Calculated properties

crystal & space group & system & method & remark & calculated band gap [eV] \\
\hline
(100)-oriented K2 Pt1 Sb2 surface & Cmcm & 6.9 Å thick film & HSE06 hybrid DFT & doubtful: the cells may differ in a second way, such as a distortion that only some of them made, so their differences needn't come from the stated change & 1.56 \\
Ni2PTe2 & P63/mmc & sheet, 3 layers & HSE06+D3(BJ) & - & 0.00 \\
K1 Te1 & P6$_{3}$/mmc & - & DFT (PBEsol) & - & 0.62 \\
Ba1 Ca1 Zn1 & - & (110)-oriented film, ca. 11 Å thick, outermost barium exchanged for europium & HSE06 hybrid DFT & - & 0.00 \\
TiFeCuAl & F-43m & - & HSE06 hybrid DFT & - & 0.00 \\
thortveitite-type Zn$_{2}$V$_{2}$O$_{7}$ & - & - & vdW-DF3-opt1 & - & 2.01 \\
(110)-oriented Ga5 Ni4 Ru1 surface & P4/mmm & 8.3 Å thick film & HSE06 hybrid DFT & - & 0.00 \\
Co2 Rh3 Ru3 & Pmm2 & - & r2SCAN meta-GGA & - & 0.00 \\
Ca2 Mn3 O16 Re1 & Cm & - & HSE06+D3(BJ) & - & 3.03 \\
Sc1 Se2 & - & (001)-oriented film, with a thickness of about 10 Å & HSEsol & - & 1.72 \\
Al1 N1 Zr3 & - & (110)-oriented film, ca. 10 Å thick, outermost aluminum exchanged for zinc & HSE06 hybrid DFT & - & 0.00 \\
anti-CdI2-type Ti$_{2}$O & - & - & r2SCAN meta-GGA & - & 0.00 \\